Calculated properties

When inward diffusion of F at the Sc-terminated ScSi(010) surface (axes c < a < b, 1.7 F atoms/nm², from its most stable site up to 2.15 Å deep to that 2.15 to 4.3 Å deep) is calculated with BEEF-vdW on rescaled rev-vdW-DF2 geometries (remark: not checked against measurements; run without spin, though it may be magnetic; metastable, as a structure with a displaced host atom lies lower; not the effective barrier, as the route passes a lower minimum that would trap the atom), the ETS − EIS without zero-point energy is -0.01 eV.

When P migration toward the Si-terminated (011) face of PtSi from below (axes b < a < c, 1.3 P atoms/nm², from its most stable site 2.37 to 4.73 Å deep to that up to 2.37 Å deep) is calculated with r2SCAN+rVV10 on rescaled rev-vdW-DF2 geometries (remark: not checked against measurements; metastable, as a structure with a displaced host atom lies lower; the saddle leads to a state with a displaced host atom; not the effective barrier, as the route passes a lower minimum that would trap the atom), the ETS − EIS without zero-point energy is 1.22 eV.

We ran rev-vdW-DF2 on outward diffusion of O at the N-terminated ε-TaN(10-11) surface (the most weakly bound atom of an adsorbed layer of 9.5 O atoms/nm² (8 per cell), with the others left on the surface, from its most stable site up to 2.15 Å deep to that on the surface) (remark: not checked against measurements; the layer reconstructs the surface, and other reconstructions may be lower; a whole plane shifted sideways, so it may depend on the slab's size; the highest saddle may be that of a move along the surface; the saddle leads to a state with a displaced host atom; not the effective barrier, as the route passes a lower minimum that would trap the atom) and found that its ETS − EIS without zero-point energy is 2.25 eV.

We ran r2SCAN+rVV10 on rescaled rev-vdW-DF2 geometries on P ingress at the Al-terminated (110) face of Al3Ti (1.4 P atoms/nm², from its most stable site up to 2.15 Å deep to that 2.15 to 5 Å deep) (remark: not checked against measurements; a host atom moved far off its site; metastable, as a structure with a displaced host atom lies over 1 eV lower; the saddle leads to a state with a displaced host atom; not the effective barrier, as the route passes a lower minimum that would trap the atom) and found that its ETS − EIS without zero-point energy is 0.72 eV.

We ran rev-vdW-DF2 on H diffusion into the Mo(110) surface (the most weakly bound atom of an adsorbed layer of 10.7 H atoms/nm² (6 per cell), with the others left on the surface, from its most stable site up to 2.15 Å deep to that 2.15 to 4.3 Å deep) (remark: not checked against measurements; not the effective barrier, as the route passes a lower minimum that would trap the atom) and found that its ETS − EIS without zero-point energy is 0.51 eV.

When outward migration of S at the FM Co(0001) surface (2.1 S atoms/nm², from its most stable site 2.15 to 4.3 Å deep to that on the surface) is calculated with r2SCAN+rVV10 on rescaled rev-vdW-DF2 geometries (remark: not checked against measurements; metastable, as a structure with a displaced host atom lies lower; the saddle leads to a state with a displaced host atom; not the effective barrier, as the route passes a lower minimum that would trap the atom), the ETS − EIS without zero-point energy is 0.15 eV.

We ran r2SCAN+rVV10 on rescaled rev-vdW-DF2 geometries on outward diffusion of oxygen at the Ru/Si-terminated CsCl-type RuSi(110) surface (the most weakly bound atom of an adsorbed layer of 9.6 O atoms/nm² (7 per cell), with the others left on the surface, from its most stable site up to 2.15 Å deep to that on the surface) (remark: not checked against measurements; the layer reconstructs the surface, and other reconstructions may be lower; a whole plane shifted sideways, so it may depend on the slab's size; metastable, as a structure with another adatom moved lies lower; the saddle leads to a state with another adatom moved; not the effective barrier, as the route passes a lower minimum that would trap the atom) and found that its ETS − EIS without zero-point energy is 0.33 eV.

When F out-diffusion at the Si-terminated C54-TiSi2(111) surface (axes a < b < c, the most weakly bound atom of an adsorbed layer of 4.4 F atoms/nm² (3 per cell), with the others left on the surface, from its most stable site up to 2.15 Å deep to that on the surface) is calculated with BEEF-vdW on rescaled rev-vdW-DF2 geometries (remark: not checked against measurements; the clean surface is partly reconstructed; a lower route may have been missed; the saddle leads to a state with another adatom moved; not the effective barrier, as the route passes a lower minimum that would trap the atom), the ETS − EIS without zero-point energy is 0.01 eV.